compound  space group  functional  remark  highest phonon wavenumber at q = 0 (without LO–TO splitting) [1/cm]
tetragonal Cu2ZnO4  I4_1/a  r²SCAN  without LO-TO splitting  658
orthorhombic Cu2OF2  Ibam  r²SCAN  has imaginary modes; without LO-TO splitting  638